First-principles data

zinc-blende GaAs in F-43m, Ga on As's site next to S on As's site, charge 0, spin 1/2, about C1 symmetry, nucleus: As with 4 Ga at 2.45 to 2.51 Å, 3.95 Å from the atom with the most spin; DFT-HSE06 (remark: sensitive to the k-mesh; the isotropic part lacks core polarization; in a test radical the isotropic part was over 25% off the all-electron value); isotropic part of the ⁷⁵As hyperfine interaction: 63.7 MHz; ⁷⁵As anisotropic hyperfine constant b (A∥ = a + 2b): 22.1 MHz